First-principles data

An ordered monolayer of the amine C18H39N (R-NH2 → RNH2*, R = octadecyl) on bare rutile SnO2(110) (3.11 molecules per nm², 2 per cell) was studied in rev-vdW-DF2 (remark: this kind of calculation missed its lab check; sensitive to the slab's thickness; such changes were mostly too negative), where its surface-dipole contribution to the work function change on coating (vacuum-level step, no band bending) equals -2.42 eV.

An ordered monolayer of the phosphonic acid C7H9O3P (R-PO(OH)2 → RPO3H* + H*, R = benzyl, H* on a surface anion) on bare monoclinic WO3(001) (1.84 molecules per nm², 1 per cell) was studied in rev-vdW-DF2 (remark: this kind of calculation missed its lab check; such changes were mostly too negative; protons moved, so the layer isn't quite the equation's product), where its surface-dipole contribution to the work function change on coating (vacuum-level step, no band bending) equals -1.34 eV.

Within BEEF-vdW on rev-vdW-DF2 geometries, an ordered monolayer of the thiol C2H6S (R-SH → RS* + ½ H2, R = ethyl) on bare (110) surface of NiAl (1-molecule cell, 4.33 molecules/nm²) (remark: this kind of calculation missed its lab check; such changes were mostly too negative) is found to have a work function shift ΔΦ on coating of -1.11 eV.

An ordered monolayer of the phosphonic acid C6H2F5O3P (R-PO(OH)2 → RPO3H* + ½ H2, R = pentafluorophenyl) on clean tantalum (110) surface (2-molecule cell, 3.72 molecules/nm²) was studied in BEEF-vdW on rev-vdW-DF2 geometries (remark: this kind of calculation missed its lab check; such changes were mostly too negative), where its work function shift ΔΦ on coating equals -0.88 eV.